Simulation summary

At the rVV10 level, VSn2PtSe8 (P3m1) (+0.8% uniaxial strain along [0001]) shows an atomic volume of 24.4 Å³/atom. At the DFT (PBEsol) level, tetragonal SnMg<sub>2</sub>SiN<sub>4</sub> (I-42m) shows a lowest photon energy hν with α ≥ 10 μm⁻¹ of 3.352 eV, a power reflection coefficient at 589 nm of 19.84 %, a n at 589 nm of 2.599, an extinction coefficient at 589 nm of 0.122, a n at 193 nm of 2.441 and an extinction coefficient at 193 nm of 1.160.